Crystal	System	Functional	Remark	Result
InGaZnO4 (amorphous, low density, 5.24 g/cm³)	O atom (bonded to 2 In and 1 Zn; to 3 In and 1 Zn without the defect; 2.68 Å from the defect) at interstitial H (charge -1; as H on metal; nearest metals In at 1.8 Å, In at 1.9 Å, Zn at 2.8 Å, Zn at 3.0 Å and Zn at 3.3 Å)	LAK on r²SCAN geometries	such values missed their lab check; a learned potential made the glass; usually not the lowest form at this charge; includes a lasting rearrangement of the glass	¹⁷O NMR quadrupolar coupling parameter C_Q 2.50 MHz
alpha-cristobalite SiO2 (101) surface carrying 4.9 × 10¹⁴ single silanols/cm²	band of the O-H stretch of OH bonded to Hf and Si (one mode per cell) at the reacting site before the step Hf-O-H* + SiCl4 → Hf-O-SiCl3* + HCl (earlier: HfCl4 binds at O-H and loses Cl as HCl, then H2O replaces the grafted group's Cl with OH, releasing HCl (three times)), cell covering 1.6 square nanometres	rev-vdW-DF2	-	mean length of the bonds involved in the stretch 0.979 angstrom